crystal  symmetry  system  method  remark  result
ZrPtGeSi  Pmn2$_{1}$  -  PET-OMat-S (machine-learned potential)  -  volume 17.4 Å^3/atom
CaMgS$_{2}$  Cmcm  -  TM  doubtful  hole conductivity effective mass (directional harmonic mean) 0.546 m_0
ScAgZnAl  F-43m  -  r²SCAN  -  formation energy from the elements -0.35 eV per atom
HfPd$_{6}$In  P4/mmm  -  r²SCAN  -  volume 15.9 Å^3/atom
MnRuNiAl  F-43m  -  r2SCAN+rVV10  -  magnetization M 1.01 μB/atom
A15 vanadium-gallium  -  +3% biaxial strain in the (001) plane, other dimensions held  PBEsol  -  D(E) averaged from about 0.2 eV below to about 0.2 eV above E$_{F}$ 1.784 states/eV per atom; strain energy 25.51 meV/atom; average in-plane normal stress (+ tensile, − compressive) 9.779 GPa
HfTiAg  P4/nmm  -  PBEsol  -  elastic stiffness coefficient c$_{33}$ 213.6 GPa; elastic stiffness coefficient c$_{44}$ 68.23 GPa; ν$_{H}$ 0.313; longitudinal sound velocity v$_{l}$ (polycrystalline) 4.405 km s⁻¹; polycrystalline transverse sound velocity 2.299 km s⁻¹; Θ$_{D}$ (elastic) 291.4 K
RbReCl$_{6}$  R-3  on the lattice of CsReCl6  rev-vdW-DF2  -  magnetization M 0.25 μB/atom
Au$_{5}$Sn  R32  -  OFR2  -  D(E) averaged from about 0.2 eV below to about 0.2 eV above E$_{F}$ 0.274 states/eV per atom
MnCoNi4  Pmm2  -  rVV10  -  magnetization M 1.17 μB/atom
Zr3HfN2  Amm2  -  PET-MAD-S 1.6 (machine-learned potential)  -  lowest optical-branch frequency at the BZ center (negative for an imaginary mode) 53.07 1/cm
BaAgSn$_{3}$  I4mm  -  HSE06  -  D(E) averaged from about 0.2 eV below to about 0.2 eV above E$_{F}$ 0.233 states/eV per atom
W5Fe  P4/mmm  -  PBEsol+DMFT  -  calculated energy band gap 0.00 eV
Sn$_{2}$GePb$_{5}$  Cmm2  +1% biaxial strain in the (001) plane  HSE06  -  volume 37.8 Å^3/atom
IrPdAl$_{4}$  C2/m  -  r2SCAN+SOC  -  calculated energy band gap 0.00 eV
ZrMo$_{2}$N  P4/nmm  -  PBEsol  -  volume 13.7 Å^3/atom
GeBiTe$_{2}$Se  C2  -0.5% biaxial strain in the (001) plane  r2SCAN+D3(BJ)  -  strain energy 0.384 meV/atom; average in-plane normal stress (+ tensile, − compressive) -0.381 GPa
Ba$_{2}$SrCa$_{3}$As$_{6}$  R32  -  HISS  -  conduction-band effective mass 0.21 m_0
GaNbO4  I41md  -  r²SCAN  -  calculated energy band gap 2.38 eV
ZnInGaHfN4  Pm  -  PBEsol  doubtful: two programs disagree under PBEsol  formation energy from the elements -0.54 eV per atom
Sn5C4Ge  I-4  -  PBEsol  without LO-TO splitting  highest optical phonon frequency at Γ 595 1/cm
TaAlPt$_{3}$  Cmcm  -  r²SCAN  without LO-TO splitting  highest optical phonon frequency at Γ 266 1/cm
FeRhF6  R-3  -  PBEsol  -  formation energy from the elements -1.82 eV per atom
TlCdInI$_{5}$Br  P1  -  optB88-vdW  -  ΔH$_{mix}$ relative to TlCdInBr$_{6}$ (P312) and TlCdInI$_{6}$ (P312) -1.048 meV/atom
SiGe  P6$_{3}$/mmc  -  vdW-DF-cx  -  D(E) averaged from about 0.2 eV below to about 0.2 eV above E$_{F}$ 0.349 states/eV per atom; ⟨v$_{F}$⟩ 11.70 10⁵ m/s; energy relative to zinc blende 271.2 meV/atom
GaAl$_{3}$N$_{4}$  Amm2  -1.5% biaxial strain in the (001) plane  HSE06+BSE  -  RI at 589 nm (incl. excitons) 2.314
NiCuAl  Cmcm  +2.4% biaxial strain in the (010) plane, other dimensions held  PET-OMat-S (machine-learned potential)  -  strain energy 14.25 meV/atom; average in-plane normal stress (+ tensile, − compressive) 7.457 GPa
As2 O1 S1 Se1  P1  ε_biax = -2.4% in the (010) plane  LDA  doubtful: it relaxed to a cell whose proportions differ from the given one's by over 8%  average in-plane normal stress (+ tensile, − compressive) -0.783 GPa
PtGaGe  F-43m  -  vdW-DF3-opt2  -  D(E) averaged from about 0.2 eV below to about 0.2 eV above E$_{F}$ 0.336 states/eV per atom; ⟨v$_{F}$⟩ 9.052 10⁵ m/s
delafossite YCuO$_{2}$  R-3m  +1% biaxial strain in the (11-20) plane  r²SCAN  -  lowest optical-branch frequency at the BZ center (negative for an imaginary mode) 126.5 1/cm; direction-averaged optical dielectric constant 4.605; orientationally averaged refractive index in the long-wavelength limit 2.146
K$_{3}$In$_{2}$I$_{5}$  I4/mmm  -  PET-OMat-S (machine-learned potential)  -  lowest optical-branch frequency at the BZ center (negative for an imaginary mode) 13.77 1/cm
Pt2Mo-type MoNi2  Immm  -4.5% biaxial strain in the (001) plane  r2SCAN+rVV10  -  D(E) averaged from about 0.2 eV below to about 0.2 eV above E$_{F}$ 0.602 states/eV per atom; ⟨v$_{F}$⟩ 4.307 10⁵ m/s; strain energy 73.14 meV/atom; average in-plane normal stress (+ tensile, − compressive) -21.68 GPa